Calculated properties

ZnWN2 [P63/mmc] / hybrid DFT (HSE06) / formation energy: -0.23 eV/atom
SrAg2GeS4 [I-42m] / DFT (r2SCAN) / formation energy: -0.88 eV/atom
K2PdP2 [Cmcm] / DFT (r2SCAN) / formation energy: -0.43 eV/atom
SrHgPb [P6_3mc] / DFT (r2SCAN) / formation energy: -0.59 eV/atom